DFT results

Crystal, Functional, Remark, Cross-layer diffusion barrier starting at the landing site [eV]
single Ta atom on unsupported pristine trigonal-prismatic (1H) monolayer MoS2 at 2% equibiaxial tensile strain, rev-vdW-DF2 on r2SCAN+rVV10 geometries, not checked against measurements; a trap on the path costs more to leave, 0.64